| formula | symmetry | system | theory | remark | result |
|---|---|---|---|---|---|
| tetragonal Hf2 Nb1 Sb1 | P4/mmm, #123 | - | r²SCAN | - | lowest zone-center optical phonon frequency (negative if imaginary) 99.00 cm⁻¹ |
| ScZrAg4Ga2 | P-6m2 | - | r2SCAN+SOC | - | volume 19 A^3/atom |
| Mo2Pb3Sb | Fmm2 | - | LDA | - | density of states within about 0.2 eV of the Fermi energy 0.632 states/eV per atom |
| hexagonal Mo1 Te4 Ti1 | P-6m2, #187 | - | r²SCAN | doubtful: it includes the strain energy of another functional's geometry | formation energy -0.5 eV/atom |
| monoclinic Au5 Ir2 | C2/m, #12 | - | PET-OMAD-S (machine-learned potential) | - | lowest zone-center optical phonon frequency (negative if imaginary) 61.91 cm⁻¹ |
| cubic Cr2 Zr1 | Fd-3m, #227 | in the NbCr2 lattice | LDA | - | density of states within about 0.2 eV of the Fermi energy 0.655 states/eV per atom; maximum local spin moment 0.000 μ_B |
| monoclinic Ba3 Sb4 Zn2 | C2/m, #12 | - | HSE | - | lowest zone-center optical phonon frequency (negative if imaginary) 49.58 cm⁻¹ |
| Sb4AlNAs4 | I-4 | +1% uniaxial strain along [110] | r²SCAN | - | density of states within about 0.2 eV of the Fermi energy 0.071 states/eV per atom; energy relative to the unstrained structure 0.290 meV/atom; σ (uniaxial, tension positive) 0.380 GPa |
| orthorhombic Ag2 Nb1 Ta3 W2 | Pmm2, #25 | - | GGA-PBEsol | - | formation energy 0.2 eV/atom |
| tetragonal Al1 B1 N2 | P-4m2, #115 | +1% (001) biaxial strain | GGA-PBEsol | - | energy relative to the unstrained structure 2.393 meV/atom; mean in-plane normal stress in the tension-positive convention 4.935 GPa |
| monoclinic Al1 B1 In1 P3 | Cm, #8 | uniaxial [010] strain of -1.2% | DD-PBE0 | - | calculated direct band gap 1.146 eV |
| rhombohedral Br2 C1 Y2 | R-3m, #166 | under +3.6% shear between [11-20] and [0001] | HSE06+D3 | - | calculated bandgap 1.6 eV |
| rhombohedral Hf1 P2 Rh2 Zr1 | R3m, #160 | - | GGA-PBEsol | - | orientationally averaged effective hole mass (harmonic average) 0.354 m₀; modulus of rigidity (Hill average) 61.31 GPa; VRH Young's modulus 164.9 GPa; stiffness matrix element C11 268.3 GPa; stiffness matrix element C12 137.1 GPa |
| tetragonal Au1 Pd1 Zr4 | I422, #97 | - | LDA | - | formation energy -0.5 eV/atom |
| tetragonal Mg1 Rb1 Sb1 | P4/nmm, #129 | - | HSE | - | calculated direct band gap 1.713 eV |
| Ga6SbAs5 | Cm | - | r2SCAN0 | - | calculated bandgap 1.5 eV |